Calculated properties

According to r2SCAN, Ag5Cu2Au (Pmm2) has a mean distance from Au to its 11 nearest neighbours of 2.820 Å.